Calculated properties

At the PBEsol+DMFT level, VMnFeGa in F-43m shows a largest long-lived d-shell local moment in the paramagnetic state of 0.689 μ_B, a maximum equal-time d-shell moment of 2.042 μ_B and a ratio of the quasiparticle effective mass to the band mass of 1.625.

At the HLE17 level, CuPt5 in Cmmm shows a D(E) averaged from about 0.2 eV below to about 0.2 eV above E_F of 1.013 states/eV per atom.